## Sr2PbSnO6 [P21/c, #14]
GGA-PBEsol results
hole mass (harmonic mean over directions): 2.208 m_e
shear modulus (Hill average): 63.68 GPa
Young's modulus (Hill average): 164.7 GPa
Poisson's ratio (Hill average): 0.293
longitudinal speed of sound in a polycrystal: 5.532 km/s

## CaV2Ga4 [I4/mmm, #139]
PET-OMAD-S (machine-learned potential) results
shear modulus (Hill average): 68.41 GPa
Young's modulus (Hill average): 168.7 GPa
elastic constant C11: 187.7 GPa
elastic constant C12: 68.75 GPa
elastic constant C13: 64.32 GPa
elastic constant C33: 178.1 GPa

## Ti2MoSi [Ama2, #40]
r²SCAN results
computed band gap: 0.00 eV

## KRbMg2Ag2Te4 [C222]
GGA-PBEsol results
electron effective mass: 0.16 m_e